Computed values

r²SCAN+rVV10 gives TiCl4 adsorbed on bare Ru(0001) (1.01 nm² cell) a molecular adsorption energy (negative if bound) of -3.53 eV. CCSD(T)//ωB97X-D3(BJ) predicts that the gas-phase dissociative ionization e⁻ + SiMe2Cl → SiMeCl + CH3⁺ + 2 e⁻ (remark: not checked against measurements) has a thermochemical threshold energy at 0 K of 12.16 eV. HSE06 on r²SCAN geometries predicts that an O atom (bonded to 1 In and 2 Ga; 3.16 Å from the defect) at an O vacancy holding one H (charge +1; as H on metal; the missing O was bonded to 1 In and 3 Ga; nearest metals Ga at 2.1 Å, Ga at 2.1 Å, In at 2.2 Å, Ga at 2.4 Å and Ga at 3.2 Å) in a-InGaO (In:Ga = 1:2) (remark: such values missed their lab check; a learned potential made the glass) has a quadrupole coupling C_Q of ¹⁷O of 5.20 MHz. r²SCAN on HSE06 geometries gives the (Zn_Ga + Zn_Ga) complex in InGaZnO₄ in P2/m (Ga and Zn ordered in rows, charge -1, spin 1/2, about Cs symmetry, nucleus: O with 1 Ga at 1.88 Å and 2 Zn at 1.94 to 1.97 Å, 2.81 Å from the atom with the most spin, mean of 2 alike) (remark: in a test radical the isotropic part was over 25% off the all-electron value) an isotropic ¹⁷O hyperfine coupling a of -3.32 MHz and an axial ¹⁷O hyperfine coupling b (A∥ = a + 2b) of -6.79 MHz. r²SCAN+rVV10 gives the ligand transfer F* + AlCl(CH3)2 → CH3* + AlFCl(CH3), which hands CH3 to a top Hf atom (originally bonded to 5 F and 3 O; already with 1 CH3 in place of as many F) on fluorinated (1̄11)-oriented slab of monoclinic HfO₂ with 18.3 × 10¹⁴ fluorine atoms per cm² (in-plane supercell area: 1.31 nm2) (remark: this method missed its lab check on barriers; a higher saddle may lie on the way; a lower path may exist; a surface atom is also pulled from its site; the barrier may be largely the molecule's release from another site; the starting surface has a lower form; the surface is metastable, as it has a lower form) an activation barrier (from the adsorbed state) of 1.44 eV, a transition-state energy (relative to the separated reactants) of -0.08 eV and a reverse barrier (from the adsorbed products) of 0.96 eV. r²SCAN gives an O atom (bonded to 4 In; 3.24 Å from the defect) at an O vacancy holding two H (charge +2; as one H on metal and a hydroxyl; the missing O was bonded to 4 In; nearest metals In at 2.1 Å, In at 2.2 Å, In at 2.3 Å, In at 2.7 Å and In at 3.6 Å) in amorphous indium gallium zinc oxide with an atomic ratio of In:Ga:Zn = 4:1:1 (remark: such values missed their lab check; a learned potential made the glass; includes a lasting rearrangement of the glass) a quadrupole coupling C_Q of ¹⁷O of 2.77 MHz and a field-gradient asymmetry η of 0.78. PBEsol gives polar orthorhombic (Pca21) Hf₀.₅Zr₀.₅O₂ with Ce on 6.25% of the cation sites (stress-free cell, one SQS of composition Hf₁₅Zr₁₅Ce₂O₆₄, uniform +P to -P reversal, polar ↔ spacer layers) (remark: the same calculation in r2SCAN+rVV10 missed its lab check; another path to the same state is lower; real films switch at far lower fields) an intrinsic coercive field from the path's steepest slope (forward) of 15.5 MV/cm and an intrinsic coercive field from the path's steepest slope (backward) of 15.4 MV/cm. r²SCAN+rVV10 predicts that an M-phase (P21/c) Hf₀.₅Zr₀.₅O₂ (001) film with 6 layers of metal ions and vacuum on both sides (cations ordered in alternating Hf and Zr planes, 2 H₂O per surface, in-plane cell area 27 Å²) (remark: this method missed its lab check) has a surface energy (mean of both faces, relative to the crystal and free H2O at 0 K) of 0.0 J/m² and an energy change from the bare film (per H2O taken up, negative if favorable) of -1.635 eV.